HSE06 hybrid DFT run on tetragonal TaYGe (No. 129) finished: energy of formation = -0.71 eV/atom
DFT (PBEsol) run on monoclinic Fe4Si3Ge5 (No. 5) finished: energy of formation = -0.15 eV/atom